Calculations on NiSi in Pnma, No. 62 (0.2 at.% excess Si) with RPBE + transition-state theory with r²SCAN vibrations (remark: the same calculation in r2SCAN missed its lab check on diffusion in compounds; a lower path may exist) yield a Arrhenius activation energy at 300 °C of the net-transport (not tracer) diffusivity of Ni (along a) of 2.02 eV, a log10 of the net-transport (not tracer) diffusivity of Ni in cm²/s at 100 °C (along a) of -31.1, a log10 of the net-transport (not tracer) diffusivity of Ni in cm²/s at 300 °C (along a) of -21.6 and a log10 of the net-transport (not tracer) diffusivity of Ni in cm²/s at 400 °C (along a) of -18.9.